Computed values

elemental silicon-I, vacancy adjacent to carbon at a substitutional site, charge -1, spin 1/2, about Cs symmetry, nucleus: Si with 4 Si at 2.35 to 2.36 Å, 5.88 Å from the atom with the most spin by DD-PBE0 on HSE06 geometries (remark: the isotropic part lacks core polarization) -> isotropic ²⁹Si hyperfine coupling a -13.3 MHz, axial ²⁹Si hyperfine coupling b (A∥ = a + 2b) -1.94 MHz
Heusler Cu$_2$HfAl, (111) top surface, current along [10-1], single crystal with fully diffuse surfaces by r2SCAN + a Boltzmann size-effect model (remark: not checked against measurements; its bulk resistivity comes from a calculation that missed its lab check) -> square-wire resistivity at 295 K (5 nm wide) 39.7 μΩ cm, square-wire resistivity at 295 K (10 nm wide) 25.6 μΩ cm, square-wire resistivity at 295 K (20 nm wide) 18.8 μΩ cm
clean (100)-oriented TiN surface, reaction WF6 → WF5* + F* at a full inhibitor layer of acetylacetone (enol) (bound by Hacac → C5H7O2* + ½ H2; 3.4 per nm²), 1.78 nm² cell by rev-vdW-DF2//r2SCAN+rVV10 (remark: not checked against measurements; a product has no bond to the surface, and might desorb; its electronic state is in doubt) -> reaction energy (from the separated reactants to the adsorbed products) -0.32 eV
amorphous Si$_3$N$_4$ surface with 4.3 NH$_2$ nm⁻² and 4.3 NH nm⁻², reaction N-H* + SiMe3(NHSiMe3) → N-SiMe3* + SiMe3(NH2) (SiMe3(NHSiMe3) = hexamethyldisilazane), 1.16 nm² cell by ωB97M-V//r2SCAN+rVV10 with a CCSD(T) cluster correction (remark: r2SCAN+rVV10 missed its lab check on barriers; its edge-sharing tetrahedra may be unusually reactive; one patch of a glass that a learned potential made; the slab has a lower form) -> transition-state energy (relative to the separated reactants) 0.97 eV
dissociation of adsorbed CH$_3$CHO into adsorbed CH$_3$CO and H on Ru(0001) by rev-vdW-DF2 (remark: this method missed its lab check) -> activation barrier from the adsorbed reactant 0.06 eV, energy of the transition state relative to the gas-phase reactant -1.16 eV
amorphous HfO$_2$ surface with an OH density of 6.7 nm⁻², reaction O-H* + MoO2Br2 → O-MoOBr2(OH)*, 1.19 nm² cell, gas at 10 Pa by transition-state theory on optB88-vdW//r2SCAN+rVV10 (remark: r2SCAN+rVV10 missed its lab check on sticking probabilities; one patch of a glass that a learned potential made) -> log10 of the rate constant of the reaction from the adsorbed state in s⁻¹ (250 °C) 9.6
HF$_2$⁻-induced splitting of Si(OH)$_3$-OSi(OH)$_3$ (SiO$_2$ model cluster) at its Si–O bond under aqueous conditions, 4 further explicit waters, etchant at 1 mol/L, an alternative to the lowest path found, associative path by ωB97M-V/C-PCM//B3LYP-D4 (remark: this method missed its lab check) -> Gibbs energy barrier at 25 °C (largest rise from the reactants or any minimum reached first) 43.8 kJ/mol
clean (110) facet of W, reaction MoCl5 → MoCl4* + Cl* at a full inhibitor layer of benzenethiol (bound by PhSH → C6H5* + S* + ½ H2; 2.0 per nm²), less one molecule per cell,, 1.48 nm² cell, gas at 10 Pa by transition-state theory on rev-vdW-DF2//r2SCAN+rVV10 (remark: not checked against measurements; from a constrained structure, not a true saddle; with estimated vibrations) -> log10 of the net rate per site in s⁻¹, ignoring competing reactions (250 °C) 4.1, log10 of the net rate per site in s⁻¹, ignoring competing reactions (400 °C) 4.1, log10 of the net rate per site in s⁻¹, ignoring competing reactions (550 °C) 4.0
MoF$_5$* on Si-terminated tetragonal MoSi$_2$(112) precovered with 16.9 Si*/nm², 1.24 nm² cell by RPBE//rev-vdW-DF2 (remark: the same calculation in rev-vdW-DF2 missed its lab check on clean surfaces; the surface itself rearranges; the layer rearranges into a lower form than its reference; an adsorbed state may be short-lived; a ligand has nearly left the adsorbed molecule; the layer has a lower arrangement that the search missed) -> adsorption energy (negative if bound) -0.94 eV, change in adsorption energy from the clean surface (positive if weaker) 0.80 eV
gas-phase reaction Ti(NHtBu)4 → Ti(NH2)(NHtBu)3 + Me2C=CH2 by ωB97M(2)//PBE0-D3(BJ) (remark: not checked against measurements) -> activation enthalpy at 298 K (one step) 269.2 kJ/mol
an adlayer of atomic I on Si/Ti-terminated Ti5Si3(0001), 1.44 nm² cell by rev-vdW-DF2 (remark: the program warned about an electronic state) -> work function (5.6 per nm²) 5.28 eV, mean Bader charge per adsorbate (5.6 per nm²) -0.44 e, work function (6.9 per nm²) 5.25 eV, mean Bader charge per adsorbate (6.9 per nm²) -0.39 e
rutile tin(IV) oxide [P4$_2$/mnm], missing oxygen atom adjacent to aluminum replacing tin, in its lowest form at each charge by DD-r2SCAN (remark: its two charges lie on unlike sites or axes; not checked against measurements) -> transition level above valence band (+2/+1) 0.68 eV, pressure coefficient of the transition level's height above the valence band (+2/+1) -10 meV/GPa, pressure coefficient of the transition level's depth below the conduction band (+2/+1) 63 meV/GPa